- Ce1 Cl1 Se1 (P4/nmm): PBEsol average volume per atom 23.2 Å³ per atom
- YFe4Si2 (P42/mnm): PBEsol average DOS within approximately ±0.4 eV of the Fermi level 0.879 states/eV per atom, spin polarization near E_F -13.58 %, largest local spin magnetic moment μ_spin 0.945 μB
- Ca4 Hg1 Mn1 O6 (C2/m): HSE06 computed E_g 1.77 eV
- Al3 Ca2 Pd1 (R-3m), neutral Al vacancy, simulation box of 24 atoms: optB88-vdW average DOS within approximately ±0.4 eV of the Fermi level 0.498 states/eV per atom
- Fe1 K1 O6 Ti2 (C2/c), N substitutional on O (site 3 of 3), site fraction 1/24: r2SCAN (remark: not the ground state) lattice parameter a 9.228 angstrom, cell length b 11.52 angstrom, c lattice constant 6.213 angstrom, average of the 2 shortest interatomic distances from the doping site 1.794 angstrom, per-atom volume change ΔV/V_0 -0.128 %
- S1 Sc3 Se2 (Immm), (100) face, thickness t = 3.7 Å: r²SCAN+SOC E_surf 0.90 J/m²
- Hg3Zn3S4Te2 (Cm): PET-OMat-S (machine-learned potential) K_0 48 GPa
- HfPdGe (P31m): WC average DOS within approximately ±0.4 eV of the Fermi level 0.402 states/eV per atom
- HfNb2CN2 (I4mm), F substituting for C, 1 in 5: PET-MAD-S 1.6 (machine-learned potential) substitutional energy -1.34 eV
- Co1 Ge2 Si2 W1 (P4/mmm): vdW-DF-cx average DOS within approximately ±0.4 eV of the Fermi level 0.373 states/eV per atom
- Ge1 Mg1 Ta1, (001)-cut slab, ~14 Å thick, indexed on the ordered crystal's axes, outermost Mg replaced by In: PBEsol+SOC computed E_g 0.00 eV
- TaNbWSi6 (Fmm2), (100) surface, 9.2 Å film: r²SCAN+D3(BJ)-ATM+SOC (remark: doubtful: it includes the strain energy of another functional's geometry) E_surf 2.43 J/m²